Simulation summary

## B2 TiRu
WC results
electronic DOS in a window of about ±0.2 eV centered on the Fermi energy: 0.255 states/eV per atom
average Fermi velocity: 7.358 10⁵ m/s